orthorhombic Cu2BaO3 [#65], neutral Cu interstitial (Cu(i)), 36-atom host supercell, chemical potentials taken from the elemental phases / LDA (remark: doubtful: it includes the strain energy of another functional's geometry) / formation enthalpy: 0.39 eV
trigonal AuLaAs [#156], (11-20) surface plane, t_film = 6.6 Å / PBEsol / workfunction: 3.65 eV
Mg4Zr3TiO12 [P-1] / r²SCAN / reciprocal of the direction-averaged inverse hole effective mass: 0.923 mₑ
monoclinic BiTe2 [#12] / rVV10 / cell volume per atom: 36.4 Å³/atom
monoclinic Sn2Cd3MgO8 [#6] / r²SCAN+D3(BJ)-ATM / cell volume per atom: 12.1 Å³/atom
rhombohedral NiMgO3 [#148], neutral O monovacancy (VO), 40-atom supercell / PBEsol / computed max. energy gap near EF: 0.277 eV / computed energy gap between occupied and unoccupied states: 0.277 eV
SnLaO, (100) film, around 10 Å in thickness, indices relative to the ordered structure's axes, outermost La exchanged for Gd / PBEsol+U / total magnetic moment per atom: 0.94 μ_B/atom
YbAgBi [P63mc], (11-20) surface, 9.6 Å film / PBEsol (remark: doubtful: the average over energy may be far from the value at the Fermi level itself, and can even change the other way) / electronic density of states near the Fermi level (within about 0.2 eV): 1.865 states/eV per atom
Ca2Pd4ZnSb3 [P-4m2] / PBEsol / electronic density of states near the Fermi level (within about 0.4 eV): 0.434 states/eV per atom
rhombohedral Mo4WNb2 [#160], Sn on the Nb site (SnNb) (site 1 of 2), 1 out of 8 / HSE06 / energy of substitution: 1.00 eV
tetragonal Al2AgTi [#119], (100) surface plane, t_film = 9.7 Å / WC / electronic density of states near the Fermi level (within about 0.2 eV): 0.980 states/eV per atom
6H-perovskite Ru2Ba3NaO9, Sb on the Ru site (SbRu), 1 out of 4 / vdW-DF2 (remark: not the ground state; doubtful) / computed max. energy gap near EF: 0.236 eV
orthorhombic Ga2InAs3 [#25] / r²SCAN / lattice parameter a: 4.104 Å / cell length b: 12.34 Å / unit cell dimension c: 5.819 Å
hexagonal ZrSc2O [#194], (10-10) surface plane, t_film = 5.4 Å / vdW-DF3-opt1 (remark: doubtful: the average over energy may be far from the value at the Fermi level itself, and can even change the other way) / electronic density of states near the Fermi level (within about 0.2 eV): 1.082 states/eV per atom
rock-salt InAs [#225], (110) surface plane, t_film = 16.0 Å / HSE06 / computed bandgap energy: 0.00 eV [expt.: bulk InAs (F-43m): band gap = 0.35 eV (300 K)]
orthorhombic PdZrSi [#62], neutral Si monovacancy (VSi), 24-atom supercell / r²SCAN / average outward displacement of the defect's nearest neighbors: -0.036 Å / largest displacement of a host atom: 0.100 Å
monoclinic GaZn2Rh [#11], (010) surface plane, t_film = 4.1 Å / TM / electronic density of states near the Fermi level (within about 0.2 eV): 0.676 states/eV per atom
chalcopyrite SnZnAs2 [#122], Hf on the Sn site (HfSn), 1 out of 8 / r²SCAN / energy of substitution: -0.61 eV
trigonal Mg5CaAs4 [#164], (11-20) surface plane, t_film = 4.3 Å / PBEsol+D3(BJ) (remark: doubtful: it includes the strain energy of another functional's geometry) / γ_surf: 1.10 J/m²
rhombohedral Hf2PSe2 [#166], Nb on the Hf site (NbHf), 1 out of 14 / HSE06+D3(BJ) / electronic density of states near the Fermi level (within about 0.4 eV): 0.210 states/eV per atom
monoclinic Al3P2As [#4], C on the P site (CP) (site 2 of 2), 1 out of 16 / SOGGA11 (remark: doubtful: it includes the strain energy of another functional's geometry) / energy of substitution: 2.00 eV
monoclinic IrZr2P [#11] / PBEsol / electronic density of states near the Fermi level (within about 0.2 eV): 0.731 states/eV per atom
GaCo3, (100) film, thickness ≈ 7 Å, Sn substituted for the outermost Ga / r²SCAN / total magnetic moment per atom: 1.28 μ_B/atom
rhombohedral TlSrSCl [#160], N on the S site (NS), 1 out of 7 / HSE06 (remark: doubtful) / computed max. energy gap near EF: 1.712 eV
rhombohedral Au2Co3Ta2 [#166], (0001) surface plane, t_film = 13.3 Å / r²SCAN (remark: doubtful) / electronic density of states near the Fermi level (within about 0.2 eV): 0.525 states/eV per atom / degree of spin polarisation around EF: -43.91 % / largest local magnetic moment (spin contribution): 1.747 μB
monoclinic ZnHgCd4Te6 [#8] / r²SCAN+rVV10 / computed max. energy gap near EF: 0.789 eV / computed energy gap between occupied and unoccupied states: 0.789 eV
chalcopyrite GaCuSe2 [#122], Bi on the Se site (BiSe), 1 out of 16 / r²SCAN / energy of substitution: 2.16 eV
cubic HgBe3Se4 [#215] / TASK / reciprocal of the direction-averaged inverse hole effective mass: 0.393 mₑ
rhombohedral GaAgPd2Sc4 [#166], neutral Sc-on-Pd antisite (ScPd), 32-atom supercell / r²SCAN / average outward displacement of the defect's nearest neighbors: 0.014 Å / largest displacement of a host atom: 0.368 Å
monoclinic Zn6Ag5Au [#12] / PET-MAD-S 1.6 (machine-learned potential) (remark: doubtful) / modulus of rigidity (Hill average): 21.43 GPa / Young's modulus (Voigt–Reuss–Hill average): 59.68 GPa / VRH Poisson's ratio: 0.393 / longitudinal sound speed in the polycrystalline material: 3.479 km s⁻¹ / vt (polycrystal): 1.462 km s⁻¹ / θD from the mean sound velocity: 197.1 K
orthorhombic Al2Co5Ir [#38], Pt on the Ir site (PtIr), 1 out of 4 / r²SCAN (remark: doubtful: the cells may differ in a second way, such as a distortion that only some of them made, so their differences needn't come from the stated change) / electronic density of states near the Fermi level (within about 0.4 eV): 0.821 states/eV per atom / degree of spin polarisation around EF: -65.23 % / total spin magnetic moment of the cell: 33.49 μB / largest local magnetic moment (spin contribution): 1.904 μB
tetragonal Ga2AuPt2 [#127], (100) surface plane, t_film = 3.7 Å / LDA / computed bandgap energy: 0.00 eV